Calculated properties

hybrid DFT (HSE06) gives Sn₄Ca₃Te₈ (C2/m) a computed band gap Eg of 0.00 eV.